Ba2BiHgO6 (R-3) by DFT (r2SCAN) -> net magnetization 0.0 μ_B/atom
AlSc3O6 (R-3, no. 148) by DFT (r2SCAN) -> net magnetization 0.0 μ_B/atom
Na2Zn11Al6 (R-3m) by DFT (PBEsol) -> net magnetization 0.0 μ_B/atom
NbIn4S2 (P-3m1) by r²SCAN+rVV10 -> net magnetization 0.0 μ_B/atom
Sn3As4 (P-43m, no. 215) by DFT (r2SCAN) -> net magnetization 0.0 μ_B/atom
CdNaBS3 (Cc, no. 9) by DFT (r2SCAN) -> net magnetization 0.0 μ_B/atom
Ru2YHoB4 (Amm2, no. 38) by DFT (r2SCAN) (remark: 4f moments left out) -> net magnetization 0.0 μ_B/atom
ScBiSe3 (R3m, no. 160) by DFT (r2SCAN) -> net magnetization 0.0 μ_B/atom
WTa2Dy2EuN6 (Cmcm, no. 63) by DFT (r2SCAN) (remark: 4f moments left out; the magnetic order is undecided) -> net magnetization 0.6 μ_B/atom
Sc3SiTe2 (C2/m, no. 12) by DFT (r2SCAN) -> net magnetization 0.0 μ_B/atom
ZnCu2O2 (I4/mmm, no. 139) by DFT (r2SCAN) -> net magnetization 0.0 μ_B/atom
CoBe3S4 (Pmn21, no. 31) by DFT (r2SCAN) -> net magnetization 0.0 μ_B/atom